When Pb5SnS3Se3 (P3m1) is calculated with LDA, the calculated electronic gap between occupied and empty levels is 0.130 eV.

When a (10-10)-oriented surface of Sc3Pt2Ga3 (P-62m) (12.2 Å thick layer) is calculated with PBEsol, the WF is 3.72 eV.

We ran r2SCAN on a (100)-oriented surface of Cs2MoOF5 (I4mm) (9.7 Å thick layer) and found that its calculated energy band gap is 1.40 eV.

When the (11-20) surface of Ag5Al3 (R3m) (4.4 Å film) is calculated with HISS (remark: doubtful: it includes the strain energy of another functional's geometry), the surface energy is 1.02 J/m^2.

When a (11-20)-oriented surface of ordered Ta0.5Nb0.5W2 (P-3m1) (9.0 Å thick layer) is calculated with r2SCAN+D3(BJ), the WF is 4.68 eV.

When Ta2NbCoWMo4 (Cm) is calculated with PBEsol, the density of states within about 0.4 eV of the Fermi energy is 0.741 states/eV per atom, the spin polarization P close to the Fermi level is 6.74 %, the maximum local spin moment is 1.166 μB and the mixing energy relative to Ta2NbW2Mo4 and Ta2NbCo2Mo4 in the C2/m structure is 35.43 meV/atom.

We ran MS1 on ordered Na0.5Li0.5HSe (Pnn2) and found that its V/N is 22.5 Å^3/atom.

When a Mn substitutional on Ag (Mn(Ag)) (5-fold site) in triclinic Ag2Mo2O7 (site fraction 1/8) is calculated with r2SCAN+rVV10 (remark: doubtful: it includes the strain energy of another functional's geometry), the energy of substitution is -2.28 eV.

We ran PET-OMat-S (machine-learned potential) on ordered Ta0.25Nb0.75Ni4Al (P-43m) and found that its V/N is 12.4 Å^3/atom.

We ran GAM on the neutral In vacancy (V(In)) (site 1 of 3) in ordered In0.6Ga0.4N (Cm) (30-atom supercell) and found that its net magnetic moment of the simulation cell (spin only) is 2.999 μB and its maximum local spin moment is 0.572 μB.

When a (100)-oriented surface of ordered W0.25Mo0.75C (Pmn21) (7.2 Å thick layer) is calculated with HISS, the WF is 4.39 eV.

We ran AM05 on Sb substituting for Pb (site 2 of 4) in Pb8STe7 (P-1) (1 in 16) (remark: doubtful: the cells may differ in a second way, such as a distortion that only some of them made, so their differences needn't come from the stated change) and found that its calculated largest gap near EF is 0.663 eV and its calculated electronic gap between occupied and empty levels is 0.000 eV.

We ran PBEsol on LaPtGe3 (I4mm) and found that its density of states within about 0.2 eV of the Fermi energy is 0.264 states/eV per atom, its shear modulus (VRH average) is 42.04 GPa, its Young's modulus (Voigt–Reuss–Hill average) is 111.5 GPa, its single-crystal elastic constant C11 is 158.8 GPa, its single-crystal elastic constant C12 is 87.37 GPa and its single-crystal elastic constant C13 is 79.38 GPa.

When a (11-20)-oriented surface of SrTiF6 (R-3m) (7.2 Å thick layer) is calculated with HISS, the calculated energy band gap is 8.12 eV.

We ran LDA on Hf2ZrSn2S10 (Cm) (remark: doubtful: the gap is so narrow that the bands may be inverted) and found that its electron effective mass m* is 0.52 m_e.

When a Pb substitutional on Si (Pb(Si)) (site 2 of 2) in SiSe2 (P21/c) (site fraction 1/8) is calculated with rVV10, the calculated largest gap near EF is 0.818 eV and the calculated electronic gap between occupied and empty levels is 0.426 eV. In experiments on undoped SiSe2 (phase not stated), the band gap is 2.4 eV.

When Sb substituting for Pb (site 2 of 4) in Pb4Cd2SnTe7 (Cm) (1 in 12) is calculated with r2SCAN, the energy of substitution is 1.29 eV.

When NaF3 (R-3m) is calculated with r2SCAN (remark: doubtful), the mh* (harmonic average over directions) is 4.855 m_e.

When AgHg3SbO6 (R-3c) is calculated with r2SCAN, the single-crystal elastic constant C44 is 21.57 GPa, the ν_VRH is 0.305, the longitudinal wave velocity of the polycrystalline aggregate is 3.146 km/s, the transverse wave speed cT in a polycrystalline solid is 1.666 km/s and the Debye temperature (elastic) is 222.8 K.

When a Pt substitutional on Bi (Pt(Bi)) in tetradymite-type Bi2Se2Te (site fraction 1/14) is calculated with rev-vdW-DF2 (remark: doubtful), the energy of substitution is 1.03 eV.

We ran r2SCAN on Rb2P2MnS6 (P21/c) and found that its total magnetic moment per atom is 0.45 μ_B/atom.

When a Ga substitutional on Al (Ga(Al)) in La3Al2 (P4/mbm) (dopant: Ga, 25%) is calculated with r2SCAN (remark: doubtful: differences from other cells or methods may come from unequal k-meshes, smearings or other settings), the average nearest-neighbor distance at the doped site is 2.606 Å.

We ran PET-OMat-S (machine-learned potential) on SnGe3RuP4 (P1) and found that its shear modulus (VRH average) is 59.04 GPa, its Young's modulus (Voigt–Reuss–Hill average) is 145.1 GPa, its ω_max(Γ) of the simulation cell is 379.8 cm-1, its mixing energy relative to Ge4RuP4 and Sn4RuP4 in the P1 structure is 31.99 meV/atom, its ν_VRH is 0.229 and its longitudinal wave velocity of the polycrystalline aggregate is 5.628 km/s.

We ran LDA on a Se substitutional on N (Se(N)) (site 2 of 3) in SrZnC2N4 (P21/m) (site fraction 1/16) (remark: doubtful: it includes the strain energy of another functional's geometry) and found that its energy of substitution is 3.11 eV.

We ran N12-SX on a (110)-oriented surface of ordered ZnSe0.5Te0.5 (I-42d) (10.4 Å thick layer) and found that its calculated minimum direct band gap is 2.669 eV. Measurements on bulk ZnSe0.5Te0.5 (alloy, F-43m) find a band gap of 2.3 eV.

When a neutral In vacancy in InCoTiSe3 (P21/m) (36-atom cell) is calculated with HISS, the net magnetic moment of the simulation cell (spin only) is 11.46 μB and the maximum local spin moment is 1.931 μB.

When a neutral Sr vacancy in NaSrBO3 (P21/c) (48-atom cell, from the pure elements) is calculated with PBEsol, the ΔEf is 8.20 eV.

We ran r2SCANh on the neutral Te vacancy (V(Te)) (site 2 of 5) in Hg6SeTe5 (Pm) (24-atom supercell) and found that its calculated largest gap near EF is 0.566 eV and its calculated electronic gap between occupied and empty levels is 0.566 eV.

We ran TM on the (010) surface of MgCd2STe2 (Imm2) (13.2 Å film) and found that its ionization energy is 5.53 eV.

When a substitutional Ti dopant (Ti(Zr)) in face-centered cubic Zr (site fraction 1/27) is calculated with r2SCAN+SOC, the energy of substitution is 0.26 eV.

We ran r2SCAN on the neutral Pd vacancy (V(Pd)) in CoPd2Ni2 (I4/mmm) (25-atom supercell) and found that its average displacement of first-nearest-neighbor atoms away from the defect site is -0.047 Å and its maximum displacement of a host atom from its unrelaxed position is 0.127 Å.

We ran r2SCAN on a Si substitutional on Al (Si(Al)) in ordered Ga0.75Al0.25P0.25As0.75 (Pmm2) (site fraction 1/4) and found that its a-axis length is 3.994 Å, its b is 7.941 Å, its unit cell dimension c is 5.589 Å, its average nearest-neighbor distance at the 4-coordinate dopant site is 2.361 Å and its relative change in volume per atom is 0.063 %.